KRbI2O6 (space group Pm) was studied in DFT (r2SCAN) (remark: doubtful: the cell and its end members may not have kept one structure), where its mixing energy relative to RbIO3 and KIO3 in the Pmn21 structure equals 0.904 meV atom⁻¹.